Computed values

hydroxylated α-Al₂O₃ (0001) facet with bridge-bonded OH at a surface concentration of 15.3/nm², intact adsorbed ZrBr4, surface coverage 0.73 nm⁻² / r²SCAN on r²SCAN+rVV10 geometries / ΔE_vac relative to the adsorbate-free surface 2.05 eV
amorphous SiO2 with 4.1 Si-CH3 per nm², reacted CO2 (turned into C2H3O2 (with CH3 from the slab, on Si)), coverage 0.69 per nm² / r²SCAN on r²SCAN+rVV10 geometries (remark: one small patch, and a learned potential made the glass; other products may be lower) / ΔE_vac relative to the adsorbate-free surface 0.26 eV
(-111)-oriented monoclinic HfO₂ after surface hydroxylation (2.3 × 10¹⁴ terminal and 2.3 × 10¹⁴ bridging OH groups/cm²), intact adsorbed MoOCl4, surface coverage 0.76 nm⁻² / r²SCAN on r²SCAN+rVV10 geometries (remark: partly dissociated, with a bond stretched by over 18%; a bond of the surface opens) / ΔE_vac relative to the adsorbate-free surface 0.60 eV
(OH + H)/Si(100)-(2×1) (one pair per dimer, all OH on one side of the row), intact adsorbed MoO2Cl2, surface coverage 0.85 nm⁻² / r²SCAN on r²SCAN+rVV10 geometries (remark: at best metastable, as a reacted form is lower) / ΔE_vac relative to the adsorbate-free surface 0.48 eV
amorphous Si₃N₄ surface with 4.3 NH₂ and 4.3 NH groups per nm², intact adsorbed Sn(NMe2)4, surface coverage 0.86 nm⁻² / r²SCAN on r²SCAN+rVV10 geometries (remark: one small patch, and a learned potential made the glass; the surface is metastable, as it has a lower form; partly dissociated, with a bond stretched by over 18%; a bond of the surface opens) / ΔE_vac relative to the adsorbate-free surface -0.10 eV
a-InGaZnO₄ functionalized with OH at 6.9 groups/nm², intact adsorbed O3, surface coverage 0.86 nm⁻² / r²SCAN on r²SCAN+rVV10 geometries (remark: one small patch, and a learned potential made the glass; the surface is metastable, as it has a lower form; a bond of the surface opens) / ΔE_vac relative to the adsorbate-free surface 0.54 eV